Calculations on hcp metallic silver ((0001) in-plane biaxial strain of -3%) with EAM (force field) yield an energy relative to the unstrained cell of 22.08 meV/atom and a mean in-plane stress, positive in tension of -7.457 GPa.
Calculations on Ru2AsS [Pmm2] with DFT-LDA yield a density of states within about 0.2 eV of the Fermi level of 0.507 states/eV per atom and a mean Fermi velocity of 3.659 10⁵ m/s.
Calculations on MnFe2F9 [C2/m] with PBE+U yield a calculated gap between filled and empty bands at the mesh's k-points, which can be wider than the band gap (0 if under 0.1 eV) of 1.30 eV.
Calculations on O3-NaScO2 with GGA-PBE (remark: doubtful) yield a hole mass (harmonic mean over directions) of 1.011 m_e.